Computed values

We ran r2SCAN+rVV10 with HSE06 band edges on Fd-3m LiZn(111) on P4mm PbTiO3(100) (remark: this method failed a lab check: a barrier's change between two metals on one substrate) and found that its electron barrier is 0.28 eV and its hole barrier is 2.58 eV.
We ran r2SCAN+rVV10 with HSE06 band edges on the Ir (111)–Zr-terminated orthorhombic perovskite-structured SrZrO₃ (101) interface and found that its electron barrier is 2.48 eV.
When F interstitial at the TiGe₂(010)/Ge(001) interface (1.24×10¹⁴ per cm²) is calculated with r²SCAN (remark: another sort of site lies lower; the Fermi level reaches a band edge; an idealized interface; this method failed its lab check), the electron barrier is 0.35 eV and the hole barrier is 0.00 eV.
We ran r2SCAN+rVV10 with HSE06 band edges on hexagonal CdS (112̄0) covered by cubic Mo₃Ga (100) (remark: this method failed a lab check: a barrier's change between two metals on one substrate) and found that its electron barrier is 0.77 eV and its hole barrier is 1.42 eV.
When the PdSn/3C-SiC (110) contact is calculated with r2SCAN with HSE06 band edges (remark: this method failed its lab check), the electron barrier is 0.51 eV and the hole barrier is 1.71 eV.
When the C₄₉-TiSi₂/BeTe (001) contact is calculated with r2SCAN with HSE06 band edges (remark: this method failed a lab check: a barrier's change between two contacts on one III–V crystal; this method failed a lab check: a barrier's change between two nitrides or other such compounds on Si or Ge), the electron barrier is 1.53 eV and the hole barrier is 0.88 eV.
We ran r2SCAN+rVV10 with HSE06 band edges on orthorhombic GeS (100) covered by orthorhombic PtSi (011) (remark: this method failed a lab check: a barrier's change between two metals on one substrate) and found that its electron barrier is 0.63 eV and its hole barrier is 1.05 eV.
When the Mg/AlSb (001) contact is calculated with r2SCAN with HSE06 band edges (remark: this method failed a lab check: a barrier's change between two contacts on one III–V crystal; this method failed a lab check: a barrier's change between two nitrides or other such compounds on Si or Ge), the electron barrier is 0.78 eV and the hole barrier is 0.79 eV.
When the ErPt₃/3C-SiC (001) contact is calculated with r2SCAN with HSE06 band edges (remark: this method failed its lab check; 4f levels left out), the electron barrier is 0.67 eV and the hole barrier is 1.55 eV.
When the Al (110)/ML MoSi₂N₄ contact is calculated with r2SCAN+rVV10 with HSE06 band edges (remark: this method failed a lab check: a barrier's change between two contacts, against spectra), the electron barrier is 0.235 eV and the hole barrier is 2.142 eV.
We ran r2SCAN+rVV10 with HSE06 band edges on orthorhombic RuAl₂ (001) covered by orthorhombic BiTi₈O₇ (010) (remark: this method failed a lab check: a barrier's change between two metals on one substrate) and found that its electron barrier is 0.66 eV and its hole barrier is -0.07 eV.
We ran r2SCAN with HSE06 band edges on the Pd₂Si/AlN (0001̄) contact (remark: this method failed its lab check) and found that its electron barrier is 3.34 eV and its hole barrier is 2.27 eV.
When the OsB₂/GaP (001) contact is calculated with r2SCAN with HSE06 band edges (remark: this method failed its lab check), the electron barrier is 1.25 eV and the hole barrier is 0.98 eV.
When cubic Na₂O (111) covered by orthorhombic NiGe (101) is calculated with r2SCAN+rVV10 with HSE06 band edges (remark: this method failed a lab check: a barrier's change between two metals on one substrate), the electron barrier is 1.43 eV and the hole barrier is 2.16 eV.
When trigonal CaI₂ (0001) covered by rhombohedral HgIn (112̄0) is calculated with r2SCAN+rVV10 with HSE06 band edges (remark: this method failed a lab check: a barrier's change between two metals on one substrate), the electron barrier is 1.16 eV and the hole barrier is 3.12 eV.
We ran r2SCAN with HSE06 band edges on the TaSi₂/ZnO (0001) contact (remark: this method failed its lab check) and found that its electron barrier is -0.52 eV and its hole barrier is 3.02 eV.